UPS in I4/mmm was studied in r²SCAN+rVV10, where its crystal density equals 8.47 g/cc, its energy above the lowest-energy combination of other phases equals 17 meV/atom, its E_coh equals 5.66 eV atom⁻¹ and its N(EF) equals 0.84 per eV per atom.